DFT results

At the r2SCAN level, orthorhombic Cr<sub>3</sub>Pt<sub>5</sub> (Cmmm) shows a density ρ of 16.10 g/cm^3, an energy relative to competing phases of 27 meV per atom, a cohesive energy of 5.26 eV per atom and an electronic DOS g(E<sub>F</sub>) of 0.85 per eV per atom.

At the r2SCAN level, Ca3YPt4 (Pm) shows a density ρ of 9.09 g/cm^3, an energy relative to competing phases of 1 meV per atom, a cohesive energy of 5.21 eV per atom and an electronic DOS g(E<sub>F</sub>) of 0.26 per eV per atom.

According to r2SCAN, cubic CaGa<sub>5</sub>O<sub>8</sub> (F-43m) has a density ρ of 5.40 g/cm^3, an energy relative to competing phases of 155 meV per atom, a cohesive energy of 4.86 eV per atom and an electronic DOS g(E<sub>F</sub>) of 0.10 per eV per atom.

At the r2SCAN+rVV10 level, monoclinic Sc<sub>3</sub>S<sub>4</sub> (C2/m) shows a density ρ of 3.18 g/cm^3, an energy relative to competing phases of 47 meV per atom, a cohesive energy of 5.76 eV per atom and an electronic DOS g(E<sub>F</sub>) of 0.20 per eV per atom.